First-principles data

Bi2FeGaO6 (R3)
functional: r2SCAN+U
shear modulus: 40 GPa
modulus of elasticity in tension: 107 GPa